r²SCAN + SOC gives electrons in KNaO in P4/nmm a maximum power factor per unit relaxation time (PF/τ) at room temperature of 2.6 ×10¹⁰ W/(m K² s), a maximum power factor per unit relaxation time (PF/τ) at 600 K of 7.1 ×10¹⁰ W/(m K² s) and a maximum power factor per unit relaxation time (PF/τ) at 900 K of 13 ×10¹⁰ W/(m K² s).
r²SCAN+U predicts that natrochalcite-type NaCo2Mo2O10H3 (remark: has imaginary modes; without LO-TO splitting) has a highest-frequency Γ mode without LO–TO splitting of 3470 1/cm.
r²SCAN gives MgZnSeS in P3m1 (at 300 K) a lattice thermal conductivity of 17 W/m·K, an isotope-pure lattice thermal conductivity (LTC) of 18 W/m·K, a lattice thermal conductivity including grain-boundary scattering (100 nm grains) of 8.3 W/m·K, a phonon thermal diffusivity Dph of 10 mm²/s, an isochoric heat capacity Cv of 1.66 MJ/(m³ K) and a heat-capacity-weighted phonon–phonon linewidth in per cent of frequency of 1.0.
HSE06 + SOC gives holes in kieserite-type MgSeO4·H2O in C2/c a Seebeck coefficient α for a doping density of 1e+18/cm³ at room temperature of 651 uV/K, a Seebeck coefficient α for a doping density of 1e+19/cm³ at room temperature of 453 uV/K, a Seebeck coefficient α for a doping density of 1e+20/cm³ at room temperature of 262 uV/K and a Seebeck coefficient α for a doping density of 1e+21/cm³ at room temperature of 113 uV/K.
r²SCAN + SOC predicts that electrons in Ba2MgAsP in Cmc21, #36 has a Seebeck coefficient α for a doping density of 1e+18/cm³ at 600 K of -510 uV/K, a Seebeck coefficient α for a doping density of 1e+19/cm³ at 600 K of -315 uV/K, a Seebeck coefficient α for a doping density of 1e+20/cm³ at 600 K of -143 uV/K and a Seebeck coefficient α for a doping density of 1e+21/cm³ at 600 K of -68 uV/K.
r²SCAN + SOC gives holes in Ca5P3F in P63/mcm, #193 a Seebeck coefficient α for a doping density of 1e+18/cm³ at 600 K of 403 uV/K, a Seebeck coefficient α for a doping density of 1e+19/cm³ at 600 K of 214 uV/K and a Seebeck coefficient α for a doping density of 1e+20/cm³ at 600 K of 75 uV/K.
r²SCAN + SOC predicts that electrons in ordered Ba0.25Sr0.75TiO3 in P4/mmm, #123 has a Seebeck coefficient α for a doping density of 1e+18/cm³ at 600 K of -707 uV/K, a Seebeck coefficient α for a doping density of 1e+19/cm³ at 600 K of -509 uV/K, a Seebeck coefficient α for a doping density of 1e+20/cm³ at 600 K of -314 uV/K and a Seebeck coefficient α for a doping density of 1e+21/cm³ at 600 K of -137 uV/K.
r²SCAN and r²SCAN+rVV10 predicts that SrTeSe2 in Pm, #6 has an optical dielectric constant of 11.3, an ε0 − ε∞ of 16.9, a refraction index of 3.36, an optical birefringence of 1.404, a below-gap reflectance of 0.293 and an αe of 22.5 Å³ per formula unit.
r²SCAN gives FeSi4P4 in P1, #1 (T/K = 600) a phonon thermal conductivity along the a axis of 20 W/m·K, a lattice thermal conductivity κl in the b direction of 19 W/m·K and a c-axis lattice thermal conductivity of 20 W/m·K.
r²SCAN and r²SCAN+rVV10 predicts that AgGaGeSe4 in I-4 has a highest infrared-active longitudinal optical mode frequency of 291 1/cm.
r²SCAN+rVV10 predicts that ordered Zr0.75Ti0.25S2 in R-3m, #166 (T/K = 300) has a phonon thermal conductivity along the a axis of 7.1 W/m·K, a lattice thermal conductivity κl in the b direction of 7.1 W/m·K and a c-axis lattice thermal conductivity of 1.7 W/m·K.
HSE06 + SOC gives Ag6SiO4(SeO4) in I41/amd, #141 an intrinsic carrier density at 600 K of 2.4e+16 cm^-3 and an intrinsic carrier density at 900 K of 6.5e+17 cm^-3.
r²SCAN predicts that SiS2 in Pna21 has an rms atomic displacement of silicon per Cartesian direction at 0 K of 0.049 Å and an rms atomic displacement of sulfur per Cartesian direction at 0 K of 0.056 Å.
r²SCAN predicts that cubic SrGeO3 has an αe of 1.08, an electron polaron stabilization energy of 82 meV, an electron polaron effective mass of 0.22 m_e, a hole Fröhlich coupling constant of 3.03, a h⁺ polaron binding energy of 236 meV and a hole polaron effective mass of 3.3 m_e.
r²SCAN + SOC predicts that holes in Cu2ZnSnS4 in P-42m (remark: The undoped crystal's own electrons and holes change the coefficient by 10 μV/K or more up to 10¹⁸ per cm³ at 300 K, up to 10²⁰ at 600 K and up to 10²⁰ at 900 K, and the second set's often at heavier doping and lower temperature too. Those values, of which some even have their sign reversed, hang on the gap, and on giving electrons and holes the same relaxation time. r2SCAN usually makes a gap too narrow. HSE06 gives these bands a gap of 0.98 eV) has a maximum power factor divided by relaxation time at room temperature with a Seebeck coefficient magnitude of at least 100 μV/K of 14 ×10¹⁰ W/(m K² s).
r²SCAN predicts that Cu2CdGeTeS3 in Cm, #8 has an αe of 0.185, an electron polaron stabilization energy of 5.3 meV, an electron polaron effective mass of 0.12 m_e, a hole Fröhlich coupling constant of 0.446, a h⁺ polaron binding energy of 13 meV and a ⟨ħω_LO⟩ of 28 meV.
r²SCAN + SOC predicts that electrons in Sr3InRhO6 in R-3c has a Seebeck coefficient α for a doping density of 1e+18/cm³ at 900 K of -539 uV/K, a Seebeck coefficient α for a doping density of 1e+19/cm³ at 900 K of -342 uV/K, a Seebeck coefficient α for a doping density of 1e+20/cm³ at 900 K of -162 uV/K and a Seebeck coefficient α for a doping density of 1e+21/cm³ at 900 K of -56 uV/K.
HSE06 + SOC gives electrons in YBi2InO6 in P21/c, #14 a Seebeck coefficient α for a doping density of 1e+18/cm³ at 900 K of -741 uV/K, a Seebeck coefficient α for a doping density of 1e+19/cm³ at 900 K of -543 uV/K, a Seebeck coefficient α for a doping density of 1e+20/cm³ at 900 K of -345 uV/K and a Seebeck coefficient α for a doping density of 1e+21/cm³ at 900 K of -156 uV/K.
r²SCAN predicts that LiTa3O8 in P21/c (at 600 K) has an intragranular κ_lat along the a axis (grain size 100 nm) of 1.7 W/m·K, a lattice thermal conductivity κL of an individual 100 nm crystallite along the b axis of 2.1 W/m·K and a grain-interior phonon thermal conductivity parallel to c at 100 nm grain size of 1.5 W/m·K.
r²SCAN predicts that WCoP2 in P63/mmc has a superconducting gap parameter Δ of 0.15 meV, a spread in the pairing gap Δ of 61 %, a London magnetic penetration depth of 53 nm, a ξ of 450 nm, a renormalized Sommerfeld coefficient γ0(1 + λep) of 6.6 mJ/(K² mol of formula units) and a spin-summed Fermi-level DOS of 0.48 per eV per atom.
r²SCAN gives Ag4ZrS4 in I-42m a calculated Eg (direct) of 2.14 eV.
r²SCAN + SOC gives holes in ReP3 in Pnma, #62 (remark: The undoped crystal's own electrons and holes change the coefficient by 10 μV/K or more up to 10¹⁸ per cm³ at 300 K, up to 10²⁰ at 600 K and up to 10²⁰ at 900 K, and the second set's often at heavier doping and lower temperature too. Those values, of which some even have their sign reversed, hang on the gap, and on giving electrons and holes the same relaxation time. r2SCAN usually makes a gap too narrow. HSE06 gives these bands a gap of 0.39 eV) a maximum power factor divided by relaxation time at room temperature with a Seebeck coefficient magnitude of at least 100 μV/K of 2.6 ×10¹⁰ W/(m K² s) and a maximum power factor divided by relaxation time at 600 K with a Seebeck coefficient magnitude of at least 100 μV/K of 11 ×10¹⁰ W/(m K² s).
r²SCAN predicts that Y3CuSnS7 in P63 has a longitudinal piezoelectric e constant maximised over direction of 0.86 C m⁻², a highest longitudinal piezoelectric charge constant d of 17.9 pC/N, a largest shear piezoelectric modulus d of 19.5 pC/N, a hydrostatic piezoelectric strain coefficient (magnitude) of 6.1 pC/N, a maximum longitudinal g coefficient of 122 mV m/N and a (k_t²)_max of 6.7 %.
r²SCAN gives CaTaO2N in Pmc21, #26 a temperature coefficient of the valence band edge at room temperature (fixed lattice) of 0.26 meV/K, a zero-point renormalization of the valence band maximum at fixed lattice parameters of 218 meV and a valence band edge shift at room temperature (fixed lattice) of 263 meV.